gas-phase ion-pair formation e⁻ + GeH(OMe)3 → GeH(OMe)2⁻ + OCH3⁺ (rearranged) + e⁻ / CCSD(T)//ωB97X-D3(BJ) (remark: not checked against measurements) / thermochemical threshold Eth(0 K) 9.07 eV
gas-phase dissociative ionization e⁻ + Zr(SiH3)(NMe2)3 → Zr(NMe2)3 + SiH3⁺ + 2 e⁻ / ωB97M-V//ωB97X-D3(BJ) (remark: not checked against measurements) / thermochemical threshold Eth(0 K) 10.90 eV
the gas-phase ion-pair formation e⁻ + AuMe(PF3) → Au(PF3)⁺ + CH3⁻ + e⁻ / CCSD(T)//ωB97X-D3(BJ) (remark: not checked against measurements) / thermochemical threshold Eth(0 K) 10.50 eV
the gas-phase dissociative electron attachment e⁻ + Hf(NH2)3(NMe2) → Hf(NH2)2(NMe2)⁻ + NH2 / CCSD(T)//ωB97X-D3(BJ) (remark: not checked against measurements) / thermochemical threshold Eth(0 K) 4.12 eV
gas-phase dissociative ionization e⁻ + AsMe2(NHtBu) → AsMe(NHtBu) + CH3⁺ + 2 e⁻ / B2GP-PLYP-D3(BJ)//ωB97X-D3(BJ) (remark: not checked against measurements) / thermochemical threshold Eth(0 K) 12.30 eV
gas-phase dissociative electron attachment e⁻ + Ge(Me-amd)2 → Ge(Me-amd) + Me-amd⁻, Me-amd: N,N'-dimethylacetamidinato / PBE0-D3(BJ)//ωB97X-D3(BJ) (remark: not checked against measurements) / thermochemical threshold Eth(0 K) 1.36 eV
gas-phase dissociative ionization e⁻ + Rh(NH2)(chd) → Rh(chd)⁺ + NH2 + 2 e⁻, chd: 1,3-cyclohexadiene / CCSD(T)//ωB97X-D3(BJ) (remark: not checked against measurements; some of this molecule's thresholds have a large triples correction) / thermochemical threshold Eth(0 K) 9.47 eV
the gas-phase dissociative ionization e⁻ + PdCl2(cod) → PdCl2⁺ + cod + 2 e⁻, cod: 1,5-cyclooctadiene / r²SCAN-D4//ωB97X-D3(BJ) (remark: not checked against measurements) / thermochemical threshold Eth(0 K) 12.94 eV
the gas-phase dissociative electron attachment e⁻ + SeCl(NHtBu) → SeCl + NHtBu⁻ / r²SCAN-D4//ωB97X-D3(BJ) (remark: not checked against measurements) / thermochemical threshold Eth(0 K) 1.79 eV
gas-phase dissociative electron attachment e⁻ + Mo(MeCp)(NO) → Mo(MeCp) + NO⁻ / CCSD(T)//ωB97X-D3(BJ) (remark: not checked against measurements; some of this molecule's thresholds have a large triples correction; a ground state's spin is unsure; spin-contaminated) / thermochemical threshold Eth(0 K) 3.64 eV
gas-phase ion-pair formation e⁻ + MoO2H(iPr-amd) → MoO2H⁻ + iPr-amd⁺ (rearranged) + e⁻, iPr-amd: N,N'-diisopropylacetamidinato / PBE0-D3(BJ)//ωB97X-D3(BJ) (remark: not checked against measurements) / thermochemical threshold Eth(0 K) 7.94 eV
WI5⁻ + I dissociation channel of electron attachment to an isolated WI6 molecule / CCSD(T)//ωB97X-D3(BJ) (remark: not checked against measurements; a large triples correction; the neutral has a lower form) / thermochemical threshold Eth(0 K) -3.14 eV
gas-phase dissociative ionization e⁻ + VH(NHMe)3 → V(NHMe)3 + H⁺ + 2 e⁻ / B2GP-PLYP-D3(BJ)//ωB97X-D3(BJ) (remark: not checked against measurements) / thermochemical threshold Eth(0 K) 16.15 eV
gas-phase dissociative ionization e⁻ + SeCl(SMe) → SeCl + SMe⁺ (rearranged) + 2 e⁻ / B2GP-PLYP-D3(BJ)//ωB97X-D3(BJ) (remark: not checked against measurements) / thermochemical threshold Eth(0 K) 10.31 eV
gas-phase dissociative ionization e⁻ + Zr(NH2)2(NMe2)2 → Zr(NH2)2(NMe2) + NMe2⁺ (rearranged) + 2 e⁻ / ωB97M-V//ωB97X-D3(BJ) (remark: not checked against measurements) / thermochemical threshold Eth(0 K) 9.48 eV
gas-phase dissociative ionization e⁻ + CrCp(CO)2(NO) → Cr(CO)2(NO) + Cp⁺ + 2 e⁻ / B2GP-PLYP-D3(BJ)//ωB97X-D3(BJ) (remark: not checked against measurements; the double hybrid and the other functionals disagree) / thermochemical threshold Eth(0 K) 14.87 eV